First-principles data

formula & space group & functional & remark & machine-learned force field (MLFF) energy of side-by-side H2O dissociation products at MLFF-optimized geometries [eV] \\
\hline
Fe3PdSb8 (110) & P2/m & PET-MAD, on structures that it relaxed and DFT didn't & on (110), next to Fe and Sb & 0.20 \\
C2TaZr (10-14) & R-3m & PET-MAD, on structures that it relaxed and DFT didn't & on (10−14), O next to Zr, H to C & -1.21 \\